Computed values

RaPo3 (100) surface (space group P4/mbm), 12.3 Å film / DFT (PBEsol) / calculated VBM–CBM gap: 0.70 eV